Computed values

Calculations on K2TlGaSe6 (Cm) with PET-OMat-S (machine-learned potential) yield a volume of 30.9 Å³ per atom.